Simulation summary

PBE0-D3(BJ)//ωB97X-D3(BJ) gives the gas-phase dissociative ionization e⁻ + AlCl3(NHMe2) → AlCl2(NHMe2) + Cl⁺ + 2 e⁻ (remark: not checked against measurements) a thermochemical threshold energy at 0 K of 18.23 eV.

B2GP-PLYP-D3(BJ)//ωB97X-D3(BJ) gives the gas-phase dissociative ionization e⁻ + P(tBu)Cl2 → P(tBu)Cl + Cl⁺ + 2 e⁻ (remark: not checked against measurements) a thermochemical threshold energy at 0 K of 16.30 eV.

PBE0-D3(BJ)//ωB97X-D3(BJ) gives the electron-induced dipolar dissociation of gaseous PO(OH) into O⁻ and P(OH)⁺ (remark: not checked against measurements) a thermochemical threshold energy at 0 K of 14.01 eV.

PBE0-D3(BJ)//ωB97X-D3(BJ) gives the gas-phase reaction e + WF(NH2) → W(NH2) + F⁺ + 2e (remark: not checked against measurements; a ground state's spin is unsure) a thermochemical threshold energy at 0 K of 23.39 eV.